formula; space group; theory; atomic volume [A^3/atom]
NiPdSi2; Pmn2_1; r2SCAN; 13.4